Formula  Space group  Case  Functional  d(In–P) of the most stretched bond at tensile strain ε = 0% [Å]  d(In–P) of the most stretched bond at tensile strain ε = 1% [Å]  d(In–P) of the most stretched bond at tensile strain ε = 2.5% [Å]  d(In–P) of the most stretched bond at tensile strain ε = 5% [Å]  d(In–P) of the most stretched bond at tensile strain ε = 7.5% [Å]  d(In–P) of the most stretched bond at tensile strain ε = 10% [Å]
InP  P63mc, no. 186  WZ, [2-1-10] tension, other σij = 0  r²SCAN  2.555  2.562  2.573  2.594  2.616  2.641